Calculations on Si₂CN₄ (No. 41) (uniaxial [010] strain of +1%) with HSE yield a calculated direct band gap of 5.833 eV, a total energy per atom referenced to zero strain of 1.564 meV atom⁻¹ and a uniaxial stress σ (positive in tension) of 3.845 GPa. With r²SCAN, we obtain for Mg₃SnSe₂Te₂ (No. 160) ((11-20)-plane biaxial strain: -1.2%) a calculated direct band gap of 1.593 eV.